Computed values

loss of one H atom from adsorbed CH3OH to the surface, forming CH2OH* and H*, on Si-terminated Mo3Si(110) by r²SCAN+rVV10//rev-vdW-DF2 (remark: not checked against measurements) → Δ_rE for separately adsorbed species 0.34 eV